Calculated properties

Crystal	Space group	Case	Method	Remark	Result
monoclinic ordered TaTe1.25S0.75	Pm	-	r2SCAN+D3(BJ)	-	density of states within about 0.4 eV of the Fermi level 0.539 states/eV per atom
triclinic Ti2Zr2Se5Te3	P1	As at the Te position (As_Te) (site 2 of 3), 1 in 9	rVV10	-	density of states within about 0.4 eV of the Fermi level 0.351 states/eV per atom
rhombohedral Al9Ni4Co2	R3	-	TPSS	-	density of states within about 0.4 eV of the Fermi level 0.444 states/eV per atom
rhombohedral Zr3N2	R-3c	Pb at the Zr position (Pb_Zr), 8.33% Pb	DFT-r2SCAN	-	density of states within about 0.4 eV of the Fermi level 0.453 states/eV per atom
SrMgTiPt2	I-4m2	-	DFT-PBEsol	-	density of states within about 0.4 eV of the Fermi level 0.892 states/eV per atom
tetragonal Pd6NbMg	P4/mmm	neutral Mg-on-Nb antisite defect (Mg_Nb), 32-atom cell	BEEF-vdW	-	density of states within about 0.4 eV of the Fermi level 0.679 states/eV per atom
1T-NbSe2	-	Y at the Nb position (Y_Nb), 1 in 9	optB88-vdW	-	density of states within about 0.4 eV of the Fermi level 0.556 states/eV per atom
orthorhombic In2GeSTe2	Fmm2	-	DFT-PBEsol	-	density of states within about 0.4 eV of the Fermi level 0.385 states/eV per atom
trigonal Ga2Mn3Tb3Si	P31m	Al at the Ga position (Al_Ga), 1 in 6	HISS	-	density of states within about 0.4 eV of the Fermi level 0.471 states/eV per atom; spin polarisation near the Fermi level -5.41 %; net spin moment of the cell 90.85 μB; largest spin moment on one atom 6.019 μB
rhombohedral MoNbTi6C4	R3m	neutral Nb-on-Ti antisite defect (Nb_Ti) (site 2 of 2), 24-atom cell	optPBE-vdW	-	density of states within about 0.4 eV of the Fermi level 0.752 states/eV per atom
tetragonal Al2NiO4	I4_1/amd	-	DFT-r2SCAN	-	density of states within about 0.4 eV of the Fermi level 0.125 states/eV per atom; spin polarisation near the Fermi level -100 %; largest spin moment on one atom 1.642 μB
In6GaN2As5	Cm	Sn substituting for In (site 2 of 6), 1 in 18	DFT-PBEsol	doubtful: it relaxed to a cell whose proportions differ from the given one's by over 8%	density of states within about 0.4 eV of the Fermi level 0.113 states/eV per atom
ScRhGa5	P4/mmm	Ni substituting for Rh, 1 in 4	DFT-r2SCAN	-	density of states within about 0.4 eV of the Fermi level 0.282 states/eV per atom
orthorhombic Sc3Mg5	Cmmm	neutral Mg-site vacancy (V_Mg) (site 3 of 3), 32-atom cell	DFT-r2SCAN	-	density of states within about 0.4 eV of the Fermi level 0.878 states/eV per atom
orthorhombic BaPd2AsBi	Fmmm	-	MS-PBEl	-	density of states within about 0.4 eV of the Fermi level 0.435 states/eV per atom
Ca4Au6In2AlGa7	I-42m	-	DFT-PBEsol	-	density of states within about 0.4 eV of the Fermi level 0.397 states/eV per atom; energy of mixing from Ca2Au3InGa4 and Ca2Au3InAl4 in the P-4m2 structure -8.848 meV/atom
hexagonal CoCN2	P6_3/mmc	neutral H in an interstitial position (H_i), 32-atom cell	r2SCAN+rVV10	-	density of states within about 0.4 eV of the Fermi level 0.180 states/eV per atom; spin polarisation near the Fermi level -52.50 %; net spin moment of the cell 8.994 μB; largest spin moment on one atom 2.243 μB
rhombohedral GaNiRu2Sc4	R-3m	-	r2SCAN+rVV10	-	density of states within about 0.4 eV of the Fermi level 0.484 states/eV per atom
tetragonal IrYSi3	I4mm	Ge at the Si position (Ge_Si) (5-fold site), 1 in 15	rMS-RPBEl	-	density of states within about 0.4 eV of the Fermi level 0.284 states/eV per atom
PtSi2	Fm-3m	-	DFT-r2SCAN	-	density of states within about 0.4 eV of the Fermi level 0.264 states/eV per atom
Ru2CuZn9	P4/mmm	neutral Zn-on-Cu antisite, 48-atom cell	r2SCAN+SOC	-	density of states within about 0.4 eV of the Fermi level 0.384 states/eV per atom
tetragonal Mg2SrBaSi2	P4mm	neutral Sr-on-Mg antisite defect (Sr_Mg), 24-atom cell	DFT (LDA)	-	density of states within about 0.4 eV of the Fermi level 0.191 states/eV per atom
L12 Co3Ta	-	Bi at the Ta position (Bi_Ta), 1 in 8	r2SCAN+rVV10	-	density of states within about 0.4 eV of the Fermi level 0.842 states/eV per atom
rhombohedral Sc8SiAs3Te4	R-3m	neutral As-on-Sc antisite defect (As_Sc) (next to 3 As and 3 Te), 32-atom cell	HSEsol	-	density of states within about 0.4 eV of the Fermi level 0.299 states/eV per atom